B1 InP, uniaxial strain ε = -1.5% along [111] | PET-OMat-S (machine-learned potential) | E_strain 0.980 meV per atom | uniaxial stress (tension positive) -1.000 GPa
ZnAlBO4 [I-4], -0.8% biaxial strain in the (001) plane | r2SCAN+D4 | low-frequency dielectric constant 6.6